Formula & Symmetry & Method & Theoretical least direct gap [eV] \\
\hline
As1 Li1 Sr1 & P6$_{3}$/mmc, no. 194 & HSE & 1.95 \\